Calculated properties

Within DFT (PBEsol), triclinic intermetallic Ti2NiAl9 in P-1 (remark: doubtful: the cell and its end members may not have kept one structure) is found to have an energy of mixing from NiAl3 and TiAl3 in the C2/m structure of 101.5 meV/atom.

Within DFT (PBEsol), triclinic intermetallic TiNi2Al9 in P-1 (remark: doubtful: the cell and its end members may not have kept one structure) is found to have an energy of mixing from NiAl3 and TiAl3 in the C2/m structure of 55.53 meV/atom.